DFT-r2SCAN run on Ba₃Ge₂Si₂ (space group C2/m, no. 12) finished: principal EFG component V_zz at the Ge site = -5.90 ×10²¹ V/m², germanium electric field gradient (EFG) asymmetry parameter = 0.67, magnitude of e²qQ/h at the Ge site = 27.9 MHz, highest-frequency Ge NQR line = 4.48 MHz, principal EFG component V_zz at the Si site = 3.78 ×10²¹ V/m², silicon electric field gradient (EFG) asymmetry parameter = 0.20
DFT-r2SCAN run on Ca₃ScHf₂P₆ (space group C2/m, no. 12) finished: principal EFG component V_zz at the Sc site = -0.52 ×10²¹ V/m², scandium electric field gradient (EFG) asymmetry parameter = 0.02, magnitude of e²qQ/h at the Sc site = 2.74 MHz, highest-frequency Sc NQR line = 0.588 MHz, principal EFG component V_zz at the Hf site = -2.78 ×10²¹ V/m², hafnium electric field gradient (EFG) asymmetry parameter = 0.02
r2SCAN+rVV10 run on CuHTe (space group P-1) finished: principal EFG component V_zz at the Cu site = -1.86 ×10²¹ V/m², copper electric field gradient (EFG) asymmetry parameter = 0.13, magnitude of e²qQ/h at the Cu site = 9.89 MHz, highest-frequency Cu NQR line = 4.96 MHz, principal EFG component V_zz at the H site = 3.20 ×10²¹ V/m², hydrogen electric field gradient (EFG) asymmetry parameter = 0.00
r2SCAN+U run on LiCrBO₃ (space group P1̄, no. 2) finished: principal EFG component V_zz at the Li site = 0.128 ×10²¹ V/m², lithium electric field gradient (EFG) asymmetry parameter = 0.32, magnitude of e²qQ/h at the Li site = 0.123 MHz, highest-frequency Li NQR line = 0.063 MHz, principal EFG component V_zz at the Cr site = 8.27 ×10²¹ V/m², chromium electric field gradient (EFG) asymmetry parameter = 0.25
DFT-r2SCAN run on La₄YMg₂ (space group R3̄m, no. 166) finished: principal EFG component V_zz at the Y site = -1.25 ×10²¹ V/m², yttrium electric field gradient (EFG) asymmetry parameter = 0.00, principal EFG component V_zz at the Mg site = 0.01 ×10²¹ V/m²
DFT-r2SCAN run on Mg₂Al₁₇ (space group R3̄m, no. 166) finished: principal EFG component V_zz at the Mg site = 0.75 ×10²¹ V/m², magnesium electric field gradient (EFG) asymmetry parameter = 0.00, magnitude of e²qQ/h at the Mg site = 3.59 MHz, highest-frequency Mg NQR line = 1.08 MHz
DFT-r2SCAN run on LaPtCuGe₂ (space group P4/nmm, no. 129) finished: principal EFG component V_zz at the La site = 6.94 ×10²¹ V/m², lanthanum electric field gradient (EFG) asymmetry parameter = 0.00, magnitude of e²qQ/h at the La site = 34.6 MHz, highest-frequency La NQR line = 7.41 MHz, principal EFG component V_zz at the Cu site = -1.74 ×10²¹ V/m², copper electric field gradient (EFG) asymmetry parameter = 0.00
r2SCAN+rVV10 run on Rb3CuTe2 (space group R-3c) finished: principal EFG component V_zz at the Rb site = 3.07 ×10²¹ V/m², rubidium electric field gradient (EFG) asymmetry parameter = 0.51, magnitude of e²qQ/h at the Rb site = 9.91 MHz, highest-frequency Rb NQR line = 5.16 MHz, principal EFG component V_zz at the Cu site = -8.64 ×10²¹ V/m², copper electric field gradient (EFG) asymmetry parameter = 0.00
DFT-r2SCAN run on Sc₂C (space group R3̄m, no. 166) finished: principal EFG component V_zz at the Sc site = -0.06 ×10²¹ V/m², scandium electric field gradient (EFG) asymmetry parameter = 0.00, magnitude of e²qQ/h at the Sc site = 0.324 MHz, highest-frequency Sc NQR line = 0.069 MHz, principal EFG component V_zz at the C site = 0.78 ×10²¹ V/m², carbon electric field gradient (EFG) asymmetry parameter = 0.00
DFT-r2SCAN run on Pt₉InAl₂ (space group P4/mmm, no. 123) finished: principal EFG component V_zz at the In site = 2.92 ×10²¹ V/m², indium electric field gradient (EFG) asymmetry parameter = 0.00, magnitude of e²qQ/h at the In site = 54.6 MHz, highest-frequency In NQR line = 9.09 MHz, principal EFG component V_zz at the Al site = -0.21 ×10²¹ V/m², aluminum electric field gradient (EFG) asymmetry parameter = 0.00
r2SCAN+U run on SrUF6 (space group Fm-3m) finished: principal EFG component V_zz at the Sr site = -0.45 ×10²¹ V/m², strontium electric field gradient (EFG) asymmetry parameter = 0.00, magnitude of e²qQ/h at the Sr site = 3.33 MHz, highest-frequency Sr NQR line = 0.556 MHz, principal EFG component V_zz at the F site = 3.21 ×10²¹ V/m², fluorine electric field gradient (EFG) asymmetry parameter = 0.13
DFT-r2SCAN run on LiCa₂MnH₆ (space group Fm3̄m, no. 225) finished: principal EFG component V_zz at the Li site = 0.00 ×10²¹ V/m², principal EFG component V_zz at the Ca site = 0.00 ×10²¹ V/m², principal EFG component V_zz at the Mn site = 0.00 ×10²¹ V/m², principal EFG component V_zz at the H site = 0.91 ×10²¹ V/m², hydrogen electric field gradient (EFG) asymmetry parameter = 0.00, magnitude of e²qQ/h at the H site = 0.063 MHz
DFT-r2SCAN run on FeNiSi (space group Pnma, no. 62) finished: principal EFG component V_zz at the Fe site = -3.96 ×10²¹ V/m², iron electric field gradient (EFG) asymmetry parameter = 0.08, principal EFG component V_zz at the Ni site = -0.41 ×10²¹ V/m², nickel electric field gradient (EFG) asymmetry parameter = 0.89, magnitude of e²qQ/h at the Ni site = 1.59 MHz, highest-frequency Ni NQR line = 0.896 MHz
DFT-r2SCAN run on YCoIrB₂ (space group I4̄m2, no. 119) finished: principal EFG component V_zz at the B site = 1.01 ×10²¹ V/m², boron electric field gradient (EFG) asymmetry parameter = 0.39, magnitude of e²qQ/h at the B site = 0.990 MHz, highest-frequency B NQR line = 0.508 MHz
DFT-r2SCAN run on CdBeS₂ (space group I4̄2d, no. 122) finished: principal EFG component V_zz at the S site = 1.27 ×10²¹ V/m², sulfur electric field gradient (EFG) asymmetry parameter = 0.66, magnitude of e²qQ/h at the S site = 2.12 MHz, highest-frequency S NQR line = 1.14 MHz
r2SCAN+U run on Mg₃₀MnVO₃₂ (space group P4/mmm, no. 123) finished: principal EFG component V_zz at the Mn site = -1.32 ×10²¹ V/m², manganese electric field gradient (EFG) asymmetry parameter = 0.00, magnitude of e²qQ/h at the Mn site = 10.5 MHz, highest-frequency Mn NQR line = 3.16 MHz, principal EFG component V_zz at the V site = -1.53 ×10²¹ V/m², vanadium electric field gradient (EFG) asymmetry parameter = 0.00
DFT-r2SCAN run on Sc₄MnRu₃ (space group I4/mmm, no. 139) finished: principal EFG component V_zz at the Sc site = -0.84 ×10²¹ V/m², scandium electric field gradient (EFG) asymmetry parameter = 0.59, magnitude of e²qQ/h at the Sc site = 4.45 MHz, highest-frequency Sc NQR line = 0.919 MHz
DFT-r2SCAN run on BiOTeSe₂ (space group P4/nmm, no. 129) finished: principal EFG component V_zz at the Bi site = -5.06 ×10²¹ V/m², bismuth electric field gradient (EFG) asymmetry parameter = 0.00, magnitude of e²qQ/h at the Bi site = 51.6 MHz, highest-frequency Bi NQR line = 8.61 MHz, principal EFG component V_zz at the O site = -1.84 ×10²¹ V/m², oxygen electric field gradient (EFG) asymmetry parameter = 0.00
r2SCAN+rVV10 run on K2Nb3Cl9 (space group C2/m) finished: principal EFG component V_zz at the K site = 1.35 ×10²¹ V/m², potassium electric field gradient (EFG) asymmetry parameter = 0.95, magnitude of e²qQ/h at the K site = 1.97 MHz, highest-frequency K NQR line = 1.12 MHz
DFT-r2SCAN run on MgCu₅Ga₂ (space group P4/mmm, no. 123) finished: principal EFG component V_zz at the Mg site = -0.26 ×10²¹ V/m², magnesium electric field gradient (EFG) asymmetry parameter = 0.00, magnitude of e²qQ/h at the Mg site = 1.23 MHz, highest-frequency Mg NQR line = 0.370 MHz
r2SCAN+rVV10 run on LiTl₃Te₂ (space group Ibam, no. 72) finished: principal EFG component V_zz at the Li site = 0.048 ×10²¹ V/m², lithium electric field gradient (EFG) asymmetry parameter = 0.24, magnitude of e²qQ/h at the Li site = 0.047 MHz, highest-frequency Li NQR line = 0.024 MHz, principal EFG component V_zz at the Te site = 5.81 ×10²¹ V/m², tellurium electric field gradient (EFG) asymmetry parameter = 0.63
DFT-r2SCAN run on CsRb₂Ca₂F₇ (space group I4/mmm, no. 139) finished: principal EFG component V_zz at the Cs site = 1.04 ×10²¹ V/m², cesium electric field gradient (EFG) asymmetry parameter = 0.00, magnitude of e²qQ/h at the Cs site = 0.086 MHz, highest-frequency Cs NQR line = 0.018 MHz, principal EFG component V_zz at the Rb site = -3.49 ×10²¹ V/m², rubidium electric field gradient (EFG) asymmetry parameter = 0.00
DFT-r2SCAN run on SrLaZn2 (space group P4/mmm) finished: principal EFG component V_zz at the Sr site = 1.94 ×10²¹ V/m², strontium electric field gradient (EFG) asymmetry parameter = 0.00, magnitude of e²qQ/h at the Sr site = 14.3 MHz, highest-frequency Sr NQR line = 2.39 MHz, principal EFG component V_zz at the La site = -0.65 ×10²¹ V/m², lanthanum electric field gradient (EFG) asymmetry parameter = 0.00
DFT-r2SCAN run on PrPd₂Al (space group Pnma, no. 62) finished: principal EFG component V_zz at the Pd site = -7.76 ×10²¹ V/m², palladium electric field gradient (EFG) asymmetry parameter = 0.73, magnitude of e²qQ/h at the Pd site = 124 MHz, highest-frequency Pd NQR line = 34.3 MHz, principal EFG component V_zz at the Al site = 2.01 ×10²¹ V/m², aluminum electric field gradient (EFG) asymmetry parameter = 0.10
DFT-r2SCAN run on Ti₆VRh₅ (space group Immm, no. 71) finished: principal EFG component V_zz at the V site = 0.22 ×10²¹ V/m², vanadium electric field gradient (EFG) asymmetry parameter = 0.39, magnitude of e²qQ/h at the V site = 0.274 MHz, highest-frequency V NQR line = 0.058 MHz
DFT-r2SCAN run on Zr₃RhPt₂Zn₃ (space group P6̄2m, no. 189) finished: principal EFG component V_zz at the Zr site = -3.52 ×10²¹ V/m², zirconium electric field gradient (EFG) asymmetry parameter = 0.45, magnitude of e²qQ/h at the Zr site = 15.0 MHz, highest-frequency Zr NQR line = 4.33 MHz, principal EFG component V_zz at the Rh site = 7.63 ×10²¹ V/m², rhodium electric field gradient (EFG) asymmetry parameter = 0.00
DFT-r2SCAN run on Sc3NiRu2 (space group Cmmm) finished: principal EFG component V_zz at the Ni site = 2.73 ×10²¹ V/m², nickel electric field gradient (EFG) asymmetry parameter = 0.01, magnitude of e²qQ/h at the Ni site = 10.7 MHz, highest-frequency Ni NQR line = 5.36 MHz, principal EFG component V_zz at the Ru site = -2.09 ×10²¹ V/m², ruthenium electric field gradient (EFG) asymmetry parameter = 0.47
r2SCAN+U run on RbCr₃O₅ (space group C2/m, no. 12) finished: principal EFG component V_zz at the Rb site = -8.48 ×10²¹ V/m², rubidium electric field gradient (EFG) asymmetry parameter = 0.19, magnitude of e²qQ/h at the Rb site = 27.4 MHz, highest-frequency Rb NQR line = 13.8 MHz
DFT-r2SCAN run on YPdIn5 (space group P4/mmm) finished: principal EFG component V_zz at the Y site = -0.98 ×10²¹ V/m², yttrium electric field gradient (EFG) asymmetry parameter = 0.00, principal EFG component V_zz at the Pd site = -0.53 ×10²¹ V/m², palladium electric field gradient (EFG) asymmetry parameter = 0.00, magnitude of e²qQ/h at the Pd site = 8.52 MHz, highest-frequency Pd NQR line = 2.56 MHz
DFT-r2SCAN run on ThPa2O7 (space group R-3m) finished: principal EFG component V_zz at the Th site = -4.89 ×10²¹ V/m², thorium electric field gradient (EFG) asymmetry parameter = 0.00, magnitude of e²qQ/h at the Th site = 368 MHz, highest-frequency Th NQR line = 110 MHz, principal EFG component V_zz at the Pa site = 2.54 ×10²¹ V/m², protactinium electric field gradient (EFG) asymmetry parameter = 0.00
DFT-r2SCAN run on SrPd2SnSb (space group P4/nmm) finished: principal EFG component V_zz at the Sr site = 1.37 ×10²¹ V/m², strontium electric field gradient (EFG) asymmetry parameter = 0.00, magnitude of e²qQ/h at the Sr site = 10.1 MHz, highest-frequency Sr NQR line = 1.69 MHz, principal EFG component V_zz at the Sn site = -12.1 ×10²¹ V/m², tin electric field gradient (EFG) asymmetry parameter = 0.00
DFT-r2SCAN run on LaCu₁₀In (space group Pmmm, no. 47) finished: principal EFG component V_zz at the La site = 7.63 ×10²¹ V/m², lanthanum electric field gradient (EFG) asymmetry parameter = 0.06, magnitude of e²qQ/h at the La site = 38.0 MHz, highest-frequency La NQR line = 8.14 MHz, principal EFG component V_zz at the In site = 12.3 ×10²¹ V/m², indium electric field gradient (EFG) asymmetry parameter = 0.14